* LaHTeS (space group Pm): RPA@r²SCAN (remark: doubtful: it includes the strain energy of another functional's geometry) ΔEf -1.22 eV atom⁻¹